{"formula": "beta-silicon nitride", "case": "B_Si-Hf_Si pair, defect charge 0, near-Cs geometry, strictly C1", "xc": "HSE06 at r2SCAN's lattice", "interatomic distance d_B–N from the defect B, averaged over 3 adjacent N atoms [Å]": 1.571}